w-AlN, vanadium on the Al site, charge +1, spin 1/2, about Cs symmetry, nucleus: V with 4 N at 1.87 to 1.91 Å, part of the defect and with the most spin / PBEsol on HSE06 geometries (remark: not checked against measurements; not a gapped ground state in this method; sensitive to the k-mesh) / eQV_zz/h (⁵¹V) -2.87 MHz
4H-SiC, defect pair of vanadium on the Si site and a vacancy on the C sublattice, 4H polytype, charge +1, spin 1, on the hexagonal site of C and the hexagonal site of Si, about C3v symmetry, nucleus: V with 3 C at 2.01 to 2.02 Å, part of the defect and with the most spin / DD-PBE0 on HSE06 geometries (remark: not checked against measurements) / eQV_zz/h (⁵¹V) -2.52 MHz